Task: estimate the r²SCAN+rVV10//rev-vdW-DF2 result for cyclo[CH2CHCHCHCHCH] adsorbed on Ru(10-15) precovered with 11.8 O per nm² (1.35 nm² cell) (remark: the same calculation in rev-vdW-DF2 missed its lab check on clean surfaces; an adsorbed state may be short-lived; the search may have missed a lower arrangement of the layer).
Answer: E_f (vs. CH4(g), H2(g)) 6.66 eV and shift in adsorption energy vs. the clean surface (positive if weaker) 2.44 eV